Calculated properties

[r2SCAN+rVV10] triclinic ordered GeSe0.875S0.125 [P-1]: per-axis rms displacement of Ge atoms from equilibrium at 0 K = 0.049 Å, per-axis rms displacement of Se atoms from equilibrium at 0 K = 0.046 Å, per-axis rms displacement of S atoms from equilibrium at 0 K = 0.056 Å
[DFT-r2SCAN] hexagonal BaAl(BO3)F2 [P63/m]: per-axis rms displacement of Ba atoms from equilibrium at 0 K = 0.038 Å, per-axis rms displacement of Al atoms from equilibrium at 0 K = 0.045 Å, per-axis rms displacement of B atoms from equilibrium at 0 K = 0.052 Å, per-axis rms displacement of O atoms from equilibrium at 0 K = 0.057 Å, per-axis rms displacement of F atoms from equilibrium at 0 K = 0.065 Å
[DFT-r2SCAN] ThCr2Si2-type SrRh2As2: per-axis rms displacement of Sr atoms from equilibrium at 0 K = 0.046 Å, per-axis rms displacement of Rh atoms from equilibrium at 0 K = 0.038 Å, per-axis rms displacement of As atoms from equilibrium at 0 K = 0.042 Å
[DFT-r2SCAN] monoclinic KYbSiS4 [P21]: per-axis rms displacement of K atoms from equilibrium at 0 K = 0.072 Å, per-axis rms displacement of Yb atoms from equilibrium at 0 K = 0.037 Å, per-axis rms displacement of Si atoms from equilibrium at 0 K = 0.050 Å, per-axis rms displacement of S atoms from equilibrium at 0 K = 0.056 Å
[DFT-r2SCAN] orthorhombic CuCoGeS4 [Imma]: per-axis rms displacement of Cu atoms from equilibrium at 0 K = 0.046 Å, per-axis rms displacement of Co atoms from equilibrium at 0 K = 0.036 Å, per-axis rms displacement of Ge atoms from equilibrium at 0 K = 0.039 Å, per-axis rms displacement of S atoms from equilibrium at 0 K = 0.045 Å
[r2SCAN+U] trigonal Ba3CoNb2O9 [P-3m1]: per-axis rms displacement of Ba atoms from equilibrium at 0 K = 0.036 Å, per-axis rms displacement of Co atoms from equilibrium at 0 K = 0.040 Å, per-axis rms displacement of Nb atoms from equilibrium at 0 K = 0.031 Å, per-axis rms displacement of O atoms from equilibrium at 0 K = 0.059 Å
[DFT-r2SCAN] cubic AuAlCr4S8 [F-43m]: per-axis rms displacement of Au atoms from equilibrium at 0 K = 0.040 Å, per-axis rms displacement of Al atoms from equilibrium at 0 K = 0.050 Å, per-axis rms displacement of Cr atoms from equilibrium at 0 K = 0.042 Å, per-axis rms displacement of S atoms from equilibrium at 0 K = 0.047 Å
[DFT-r2SCAN] Ba4HfO6 [R-3c]: per-axis rms displacement of Ba atoms from equilibrium at 0 K = 0.038 Å, per-axis rms displacement of Hf atoms from equilibrium at 0 K = 0.029 Å, per-axis rms displacement of O atoms from equilibrium at 0 K = 0.063 Å
[r2SCAN+rVV10] orthorhombic Rb2PdSe2 [Immm]: per-axis rms displacement of Rb atoms from equilibrium at 0 K = 0.053 Å, per-axis rms displacement of Pd atoms from equilibrium at 0 K = 0.039 Å, per-axis rms displacement of Se atoms from equilibrium at 0 K = 0.045 Å
[r2SCAN+U] Sr4NiO6 [R-3c]: per-axis rms displacement of Sr atoms from equilibrium at 0 K = 0.039 Å, per-axis rms displacement of Ni atoms from equilibrium at 0 K = 0.034 Å, per-axis rms displacement of O atoms from equilibrium at 0 K = 0.057 Å
[DFT-r2SCAN] tetragonal ErB2C2 [P4/mbm]: per-axis rms displacement of Er atoms from equilibrium at 0 K = 0.030 Å, per-axis rms displacement of B atoms from equilibrium at 0 K = 0.053 Å, per-axis rms displacement of C atoms from equilibrium at 0 K = 0.052 Å
[r2SCAN+U] trigonal Cr2UO6 [P-31m]: per-axis rms displacement of Cr atoms from equilibrium at 0 K = 0.036 Å, per-axis rms displacement of U atoms from equilibrium at 0 K = 0.024 Å, per-axis rms displacement of O atoms from equilibrium at 0 K = 0.054 Å
[DFT-r2SCAN] double perovskite Ba2MgTeO6: per-axis rms displacement of Ba atoms from equilibrium at 0 K = 0.034 Å, per-axis rms displacement of Mg atoms from equilibrium at 0 K = 0.052 Å, per-axis rms displacement of Te atoms from equilibrium at 0 K = 0.027 Å, per-axis rms displacement of O atoms from equilibrium at 0 K = 0.057 Å
[r2SCAN+rVV10] tetragonal CsCd4As3 [P4/mmm]: per-axis rms displacement of Cs atoms from equilibrium at 0 K = 0.052 Å, per-axis rms displacement of Cd atoms from equilibrium at 0 K = 0.047 Å, per-axis rms displacement of As atoms from equilibrium at 0 K = 0.047 Å
[DFT-r2SCAN] hexagonal Zn4InGaO7 [P63/mmc]: per-axis rms displacement of Zn atoms from equilibrium at 0 K = 0.042 Å, per-axis rms displacement of In atoms from equilibrium at 0 K = 0.033 Å, per-axis rms displacement of Ga atoms from equilibrium at 0 K = 0.036 Å, per-axis rms displacement of O atoms from equilibrium at 0 K = 0.053 Å
[DFT-r2SCAN] cubic Tm6Zn23 [Fm-3m]: per-axis rms displacement of Tm atoms from equilibrium at 0 K = 0.034 Å, per-axis rms displacement of Zn atoms from equilibrium at 0 K = 0.045 Å